Computed values

compound & symmetry & case & functional & remark & substitution energy [eV] \\
\hline
Ca$_{2}$Ag$_{4}$ZnAl$_{3}$ & P$\bar{4}$m2, no. 115 & Pb-for-Ag substitution (site 3 of 3), 1 out of 16 & PET-MAD-S 1.6 (machine-learned potential) & - & 0.1 \\
B2 PdAl & Pm-3m & Fe substituting for Pd, 1 in 16 & HSE06 & doubtful & 1.8 \\
GaAl$_{3}$B$_{2}$As$_{6}$ & P3m1, no. 156 & C-for-As substitution (site 6 of 6), 1 out of 18 & PBEsol & - & 1.1 \\
silver gallate (AgGaO$_{2}$) & Pna2$_{1}$, no. 33 & Cd-for-Ga substitution, 1 out of 8 & HSE06 & doubtful: it includes the strain energy of another functional's geometry & 4.7 \\
Pt$_{2}$CuAl & P4/mmm, no. 123 & Li-for-Pt substitution, 1 out of 16 & r2SCAN+SOC & doubtful: it includes the strain energy of another functional's geometry & 0.6 \\
GeSi11 & R3 & In substituting for Ge, 1 in 4 & vdW-DF3-opt2 & doubtful & 1.2 \\
CaSi2O5 & P-1 & Sn substituting for Si (site 5 of 5), 1 in 8 & r2SCAN & - & 5.4 \\
MgRh$_{2}$PtB & P4/mmm, no. 123 & P-for-B substitution, 1 out of 8 & r2SCAN & - & 0.5 \\
Ga3Al5N7P & P3m1 & Sn substituting for Al (site 1 of 5), 1 in 15 & SevenNet-0 (machine-learned potential) & - & 3.8 \\
Ta$_{2}$NbW$_{4}$ & Cm, no. 8 & vanadium-for-Ta substitution (8-fold site), 1 out of 8 & PBEsol & - & 0.1 \\
Sr$_{3}$In$_{11}$ & C2/m, no. 12 & Pb-for-In substitution (10-fold site), 1 out of 22 & PBEsol & - & 0.2 \\
Ca$_{2}$RhPdN & P4/mmm, no. 123 & O-for-N substitution, 1 out of 6 & HSE06 & doubtful: it includes the strain energy of another functional's geometry & -2.4 \\
La$_{2}$PtNi$_{3}$As$_{4}$ & C222, no. 21 & Ag-for-Ni substitution (5-fold site), 1 out of 9 & HSE06 & - & 1.4 \\
Mg$_{3}$Cd$_{2}$Zn$_{3}$O$_{8}$ & Pm, no. 6 & Li-for-Zn substitution (site 3 of 3), 1 out of 6 & HSE06 & doubtful: it includes the strain energy of another functional's geometry & 2.2 \\
Y2VO5 & C2/c & N substituting for O (site 2 of 5), 1 in 20 & r2SCAN+D3(BJ) & - & 2.6 \\
Cs$_{2}$PdSb$_{2}$ & C2/c, no. 15 & Pt-for-Pd substitution, 1 out of 6 & PET-OMAD-S (machine-learned potential) & - & 0.1 \\